DFT results

1. bare Mo(110) slab, N atom (in C10H24N3W; bonded to C and W, and to 2 Mo of the surface) of reacted W(NtBu)2(NMe2)2 (split into C10H24N3W (on Mo) and C2H6N (on Mo)), coverage 0.65 per nm²: r2SCAN ΔSCF on r2SCAN+rVV10 geometries (remark: not checked against measurements; other products may be lower) core-level N 1s binding-energy shift (relative to N bonded to C and W in gaseous W(NtBu)2(NMe2)2, after adding the adsorbate-free surface's work function) 0.21 eV, initial-state part of the N 1s shift (relative to N bonded to C and W in gaseous W(NtBu)2(NMe2)2, after adding the adsorbate-free surface's work function) 2.32 eV, final-state (screening) part of the N 1s shift (relative to N bonded to C and W in gaseous W(NtBu)2(NMe2)2, after adding the adsorbate-free surface's work function) -2.11 eV
2. Si3N4-covered Si(001), N atom (bonded to 3 Si at 1.71 to 1.79 Å; 4.9 Å from the defect's centre; 0.2 Å into the amorphous Si3N4 from the interface) at interstitial H (charge -1; 0.8 Å into the Si from the interface) in a stack: PBEsol ΔSCF on HSE06 geometries (remark: atoms' shifts narrowly missed their lab check; one small model of the interface) N 1s core-electron binding energy shift (ΔCEBE), zeroed at the interior average of the amorphous Si3N4 film without the defect -0.67 eV, N 1s ΔBE (initial-state part, ref. mean BE inside a-Si3N4 without the defect) -0.31 eV, core-hole screening part of the nitrogen 1s XPS peak shift from the mean position inside the defect-free amorphous Si3N4 layer -0.36 eV